DFT results

With DFT (r2SCAN), we obtain for Nb₈TaW₃ (C2/m) a longitudinal speed of sound in a polycrystal of 4.621 km/s, a transverse speed of sound in a polycrystal of 1.729 km/s and an elastic Debye temperature of 225.4 K.

With PET-OMAD-S (machine-learned potential), we obtain for Ge₈SnSi (Cm) a longitudinal speed of sound in a polycrystal of 4.604 km/s, a transverse speed of sound in a polycrystal of 2.621 km/s and an elastic Debye temperature of 302.8 K.

Calculations on ZrVCr4 (F-43m) with DFT (LDA) yield a longitudinal speed of sound in a polycrystal of 6.519 km/s, a transverse speed of sound in a polycrystal of 2.898 km/s and an elastic Debye temperature of 414.0 K.

With DFT-PBEsol, we obtain for Si₃C (P31m) a longitudinal speed of sound in a polycrystal of 9.760 km/s, a transverse speed of sound in a polycrystal of 5.813 km/s and an elastic Debye temperature of 782.5 K.

Calculations on RuRhZnSn (F-43m) with MACE-MPA-0 (machine-learned potential) yield a longitudinal speed of sound in a polycrystal of 5.088 km/s, a transverse speed of sound in a polycrystal of 2.665 km/s and an elastic Debye temperature of 357.5 K.

With DFT-PBEsol, we obtain for NbMoPt₆Zn₄ (I4/mmm) a longitudinal speed of sound in a polycrystal of 4.710 km/s, a transverse speed of sound in a polycrystal of 2.455 km/s and an elastic Debye temperature of 335.7 K.

With DFT-PBEsol, we obtain for GaAlB₂P₄ (Cm) a longitudinal speed of sound in a polycrystal of 8.278 km/s, a transverse speed of sound in a polycrystal of 4.959 km/s and an elastic Debye temperature of 655.7 K.

With SevenNet-0 (machine-learned potential), we obtain for YHfPdCu (F4̄3m) a longitudinal speed of sound in a polycrystal of 3.791 km/s, a transverse speed of sound in a polycrystal of 1.607 km/s and an elastic Debye temperature of 201.5 K.